First-principles data

According to PBE, Sn2K2CS (P3m1, No. 156) (shear strain of +6.75% between the [1-100] and [0001] directions) has a density of states within about 0.2 eV of the Fermi level of 0.745 states/eV per atom, an energy relative to the unstrained cell of 3.609 meV/atom and a shear stress of 0.455 GPa.
At the optB88-vdW level, ScLa (P4/mmm, No. 123) ((001) plane strained biaxially by +1%) shows a density of states within about 0.2 eV of the Fermi level of 1.185 states/eV per atom, a mean Fermi velocity of 3.809 10⁵ m/s, an energy relative to the unstrained cell of 0.596 meV/atom and a mean in-plane stress, positive in tension of 0.240 GPa.